{"compound": "Rh", "space_group": "Fm-3m", "system": "triangular 15-atom Rh islands on the (111) surface, unreconstructed, one layer high on the crystal's own sites, 6×6 cell, one bounded by A steps (square microfacets) and one by B steps (triangular microfacets)", "method": "DFT-PBEsol", "remark": "not checked against measurements; includes the corners and the periodic images", "energy difference between A-step and B-step islands (EA − E_B) [meV]": 638, "island energy difference ΔE (A-type minus B-type steps) normalized by the perimeter in atomic spacings [meV]": 38.8}